[r2SCAN+rVV10] bare anatase TiO2(101), ligand transfer O* + SO2Cl2 → O-SO2Cl* + Cl*, which hands Cl to a top Ti atom (originally bonded to 5 O), 1.55 nm² cell: Bader charge of the reacting Ti atom at the transition state = 2.31 e, Bader charge of the reacting O atom at the transition state = -1.22 e, Bader charge of the reacting S atom at the transition state = 3.00 e, Bader charge of the reacting Cl atom at the transition state = -0.34 e
[r2SCAN+rVV10] clean TiN(100), reaction MoCl5 → MoCl4* + Cl* at a full inhibitor layer of 1-hexyne (bound by BuCCH → C6H9* + ½ H2; 5.6 per nm²), in-plane cell area 1.78 nm² (remark: the inhibitors move aside, over an unknown barrier): Bader charge of the reacting Ti atom at the transition state = 1.96 e, Bader charge of the reacting Mo atom at the transition state = 1.62 e, Bader charge of the reacting Cl atom at the transition state = -0.60 e
[r2SCAN+rVV10] pristine C54-TiSi2(001), reaction HfCp2Cl2 → Hf(C5H5)Cl2* + C5H5* (with further changes of bonds; HfCp2Cl2 = dichlorobis(cyclopentadienyl)hafnium), in-plane cell area 1.57 nm² (remark: other bonds change too; the saddle may be that of another motion; the slab has a lower form): Bader charge of the reacting Ti atom at the transition state = 1.37 e, Bader charge of the reacting Hf atom at the transition state = 1.87 e